{"compound": "gaseous B(iPr)3⁺", "system": "doublet, cation of: triisopropylborane", "method": "ωB97X-D3(BJ)", "Hirshfeld charge of the boron atom [e]": 0.27, "least positive Hirshfeld charge on one isopropyl ligand [e]": 0.15, "most positive Hirshfeld charge on one isopropyl ligand [e]": 0.42, "B Hirshfeld spin population": 0.19, "lowest Hirshfeld spin population on one isopropyl ligand": 0.10, "highest Hirshfeld spin population on one isopropyl ligand": 0.59}